Computed values

Ba2La2TeS3 (Cm)
functional: r2SCAN
mean separation ⟨d⟩ between tellurium and its 6 closest neighbors: 3.283 angstrom
mean separation ⟨d⟩ between sulfur and its 6 closest neighbors: 3.103 angstrom

Sr2Ca4Te5Se (C2/m, no. 12)
functional: r2SCAN
mean separation ⟨d⟩ between tellurium and its 6 closest neighbors: 3.232 angstrom
mean separation ⟨d⟩ between selenium and its 6 closest neighbors: 3.112 angstrom